formula; space group; case; theory; γ_surf [J/m^2]
Mg4P6N12Te; P63mc; (11-20) surface; r2SCAN; 1.29